{"formula": "SnS-type monolayer PbSnTe₂ with Sn and Te in the upper half and Pb and Te in the lower half", "case": "in a form with the polar displacement along the diagonal, on its own relaxed lattice", "xc": "r2SCAN meta-GGA", "remark": "not checked against measurements", "energy difference ΔE relative to the polar phase [meV per 4-atom cell]": 2.46}
{"formula": "2D SnTe (monolayer, SnS prototype)", "case": "at -1% biaxial strain, in a form that is relaxed from a start with the two planes slid opposite ways, and the metals close together between the chalcogens, on the polar form's lattice", "xc": "DFT-LDA", "remark": "not checked against measurements; it has no polar well", "energy difference ΔE relative to the polar phase [meV per 4-atom cell]": 238.84}